DFT results

When tetragonal NaRbO (P4/nmm, #129) (at 300 K) is calculated with DFT (r2SCAN), the frequency below which phonons contribute 50% of κL in 100 nm grains is 116 cm^-1 and the frequency below which phonons contribute 90% of κL in 100 nm grains is 275 cm^-1.
We ran DFT (r2SCAN) on orthorhombic AlCaPO (Pmc2_1, #26) and found that its frequency of the highest polar LO mode is 725 cm^-1.
We ran r2SCAN and HSE06 on Li3Nb4O12 (P1) (remark: signs depend on the cell's orientation) and found that its piezoelectric strain constant d11 is -12.1 pC/N, its piezoelectric strain constant d12 is 10.2 pC/N, its piezoelectric strain constant d13 is 0.3 pC/N, its piezoelectric strain constant d14 is -25.0 pC/N, its piezoelectric strain constant d15 is -38.1 pC/N and its piezoelectric strain constant d16 is -33.6 pC/N.
When holes in half-Heusler TbNiSb (F-43m) is calculated with hybrid DFT (HSE06), the S at carrier concentration 1e+18 cm⁻³ and T = 600 K is 277 μV K⁻¹, the S at carrier concentration 1e+19 cm⁻³ and T = 600 K is 333 μV K⁻¹, the S at carrier concentration 1e+20 cm⁻³ and T = 600 K is 158 μV K⁻¹ and the S at carrier concentration 1e+21 cm⁻³ and T = 600 K is 48 μV K⁻¹.
When enargite Cu3AsS4 is calculated with r2SCAN + SOC (remark: The undoped crystal's own electrons and holes change the coefficient by 10 μV/K or more up to 10¹⁸ per cm³ at 300 K, up to 10²⁰ at 600 K and up to 10²⁰ at 900 K, and the second set's often at heavier doping and lower temperature too. Those values, of which some even have their sign reversed, hang on the gap, and on giving electrons and holes the same relaxation time. r2SCAN usually makes a gap too narrow. HSE06 gives these bands a gap of 0.94 eV), the thermopower S (undoped, c direction, 300 K) is -236 μV K⁻¹, the thermopower S (undoped, c direction, 600 K) is -52 μV K⁻¹ and the thermopower S (undoped, c direction, 900 K) is 48 μV K⁻¹.
When orthorhombic CrAsTe (Pca2_1, #29) (at 300 K) is calculated with DFT (r2SCAN), the 50% quantile of the κL-weighted phonon frequency distribution is 60 cm^-1 and the 90% quantile of the κL-weighted phonon frequency distribution is 89 cm^-1.
We ran r2SCAN+U and HSE06 on hexagonal Mo3Ca2O8 (P6_3mc, #186) and found that its static dielectric constant is 14.1.
We ran HSE06 + SOC on n-type carriers in monoclinic AlSrSiN3 (P2_1, #4) and found that its S at carrier concentration 1e+18 cm⁻³ and T = 600 K is -680 μV K⁻¹, its S at carrier concentration 1e+19 cm⁻³ and T = 600 K is -482 μV K⁻¹, its S at carrier concentration 1e+20 cm⁻³ and T = 600 K is -293 μV K⁻¹ and its S at carrier concentration 1e+21 cm⁻³ and T = 600 K is -133 μV K⁻¹.
When n-type carriers in monoclinic AuRbBr3 (C2/m, #12) is calculated with HSE06 + SOC, the S at carrier concentration 1e+18 cm⁻³ and T = 900 K is -305 μV K⁻¹, the S at carrier concentration 1e+19 cm⁻³ and T = 900 K is -356 μV K⁻¹, the S at carrier concentration 1e+20 cm⁻³ and T = 900 K is -171 μV K⁻¹ and the S at carrier concentration 1e+21 cm⁻³ and T = 900 K is -55 μV K⁻¹.
When monoclinic AgAsO4 (C2/c, #15) (at 600 K) is calculated with DFT (r2SCAN), the median group velocity of heat-carrying phonons along the direction of lowest thermal conductivity is 1.5 km s⁻¹ and the median heat-carrier lifetime in the least thermally conductive direction is 9.2 ps.
When holes in Ca3SiO (Pm-3m) is calculated with r2SCAN + SOC (remark: The undoped crystal's own electrons and holes change the coefficient by 10 μV/K or more up to 10¹⁸ per cm³ at 300 K, up to 10¹⁹ at 600 K and up to 10¹⁹ at 900 K, and the second set's often at heavier doping and lower temperature too. Those values hang on the gap, and on giving electrons and holes the same relaxation time. r2SCAN usually makes a gap too narrow. HSE06 gives these bands a gap of 0.46 eV), the S at carrier concentration 1e+18 cm⁻³ and T = 600 K is 77 μV K⁻¹, the S at carrier concentration 1e+19 cm⁻³ and T = 600 K is 229 μV K⁻¹ and the S at carrier concentration 1e+20 cm⁻³ and T = 600 K is 115 μV K⁻¹.
We ran DFT (r2SCAN) on tetragonal In2Ba2O5 (I-42m, #121) and found that its powder SHG coefficient is 7.57 pm/V, its largest nonlinear optical coefficient d with fundamental and second harmonic polarised in the same direction is 10.3 pm/V and its Miller's delta is 0.245 pm/V.